Calculated properties

hybrid DFT (HSE06) gives a hafnium-on-zirconium substitution ($\mathrm{Hf_{Zr}}$) (13-fold site) in monoclinic RuZr$_5$ [C2/m] (1 out of 30) a density of states N(E) averaged over approximately E$_F$ ± 0.4 eV of 0.837 states/eV per atom.
DFT (PBEsol) predicts that a copper-on-iron substitution ($\mathrm{Cu_{Fe}}$) in B2 AlFe (1 out of 16) has a density of states N(E) averaged over approximately E$_F$ ± 0.4 eV of 1.073 states/eV per atom, a spin polarization ratio near the Fermi energy of -52.92 %, a total magnetization of the cell of 9.524 Bohr magnetons and a largest atomic spin magnetic moment of 1.434 Bohr magnetons.
hybrid DFT (HSE06) gives LaRh2Si2 [I4/mmm] a density of states N(E) averaged over approximately E$_F$ ± 0.2 eV of 0.326 states/eV per atom.
r²SCAN+rVV10 predicts that a mercury-on-indium substitution ($\mathrm{Hg_{In}}$) (6-fold site) in hexagonal In$_2$ZnS$_4$ [P$\bar{3}$m1] (1 out of 12) (remark: doubtful: the moment doesn't fit the electron count, so bands are partly filled on this k-mesh) has a total magnetization of the cell of 0.559 Bohr magnetons and a largest atomic spin magnetic moment of 0.080 Bohr magnetons.
r²SCAN+D3(BJ)-ATM predicts that Re substituting for Zn in chalcopyrite ZnSnP2 [I-42d] (1 in 8) has a substitutional energy of 2.12 eV.
hybrid DFT (HSE06) gives In5GaSb6 [C2] (remark: doubtful: it includes the strain energy of another functional's geometry) an E$_{form}$ of -0.23 eV per atom.
SevenNet-0 (machine-learned potential) gives Ca2CoTeO6 [P21/c] a G$_{VRH}$ of 48.94 GPa, a Young's modulus E in the Hill approximation of 129.9 GPa, a ν (Hill average) of 0.327, a longitudinal sound velocity v$_l$ (polycrystalline) of 6.207 km s⁻¹, a transverse sound velocity v$_t$ of the polycrystalline aggregate of 3.144 km s⁻¹ and a Debye temperature from elastic wave velocities of 456.2 K.
PET-OMAD-S (machine-learned potential) gives monoclinic Hg$_2$SiGeS$_2$ [Pc] an incompressibility of 25 GPa.
hybrid DFT (HSE06) gives the (001) face of monoclinic Ga$_3$ZnLa [P2$_1$/m] (17.1 Å thin film) a computed VBM–CBM gap of 0.00 eV.
DFT (PBEsol) gives orthorhombic AgPtMo$_5$Nb [Pmm2] a density of states N(E) averaged over approximately E$_F$ ± 0.4 eV of 0.988 states/eV per atom.
DFT (r2SCAN) gives Ta substituting for Y (site 2 of 2) in Y3Zn2Ga4 [C2/m] (1 in 9) a substitutional energy of 2.41 eV.
DFT (r2SCAN) gives the (100) face of orthorhombic RbCs$_2$I$_3$ [Immm] (8.0 Å thin film) a CBM depth below vacuum of 1.33 eV.
SCAN0 gives a nickel-on-copper substitution ($\mathrm{Ni_{Cu}}$) in tetragonal CuYOSe [P4/nmm] (1 out of 8) a total magnetization of the cell of 1 Bohr magnetons and a largest atomic spin magnetic moment of 0.909 Bohr magnetons.
DFT (r2SCAN) gives a tungsten-on-molybdenum substitution ($\mathrm{W_{Mo}}$) in tetragonal CuMoNb$_2$ [P4/mmm] (1 out of 8) an a of 3.260 Å, a cell parameter along the c axis of 5.981 Å, an avg. dopant–NN distance (14 neighbors) of 2.934 Å and a lattice volume change on a per-atom basis of 0.090 %.
DFT (r2SCAN) predicts that the (110) face of tetragonal Ga$_4$Co$_3$Mn [P4/mmm] (9.9 Å thin film) has an E$_{vac}$ − E$_F$ of 4.62 eV.
DFT-LDA gives Ti substituting for Mg in MgBi2O6 [P42/mnm] (1 in 4) (remark: doubtful: it includes the strain energy of another functional's geometry) a substitutional energy of -2.60 eV.